According to DFT (PBEsol), BiGeSbTe4 [C2/m, monoclinic] (under biaxial strain of -1% in the (010) plane) (remark: doubtful: the average over energy may be far from the value at the Fermi level itself, and can even change the other way) has a N(E) within ~0.4 eV of E_F of 0.441 states/eV per atom.
At the DFT (PBE) level, GeSiZr [C2/c, monoclinic] (-3.6% [001] uniaxial strain) shows a N(E) within ~0.2 eV of E_F of 0.310 states/eV per atom.
At the DFT (PBEsol) level, a two-dimensional structure of PtS2Se2Sn shows an ionisation energy of 5.92 eV.
At the HSE06@PBE level, ordered CdSe0.25Te0.75 [Pm, monoclinic] shows a computed VBM–CBM gap of 1.21 eV.
At the DFT (r2SCAN) level, Sr3HfTi2O9 [P4/mmm] (+0.8% biaxial strain in the (110) plane) shows an average volume per atom of 12.8 A^3/atom.
At the vdW-DF2 level, Mg2ScTa [Pmm2] (+2% biaxial strain in the (001) plane, other dimensions held) shows a N(E) within ~0.2 eV of E_F of 0.940 states/eV per atom.
According to GFN1-xTB (tight binding), AlGa4As5 [R3m] has a Θ_D (elastic) of 286.2 K.
At the DFT (r2SCAN) level, Al2Ga2InN6Sc [Cm, monoclinic] (under biaxial strain of -0.5% in the (100) plane) shows a distance from gallium to the furthest atom in its first coordination sphere of 2.012 Å and a strain perpendicular to the (100) plane of 0.431 %.